First-principles data

With DFT-r2SCAN, we obtain for AgZn2GaO4 (Pmn21) an optical dielectric constant calculated with r2SCAN of 4.68.